DFT results

* (010)-oriented CoNiB surface (Fdd2), film thickness 4.6 Å: HSE06 hybrid DFT calculated electronic band gap 0.00 eV